Calculated properties

compound, method, shortest W–Si bond length between adsorbate and surface [Å], shortest W_ads–W_surf distance [Å], shortest Cl–Si bond length between adsorbate and surface [Å], largest W-Cl bond length inside the adsorbate [Å]
WCl₃* on Si-terminated t-WSi₂(112), rev-vdW-DF2, 2.46, 3.15, 2.19, 2.73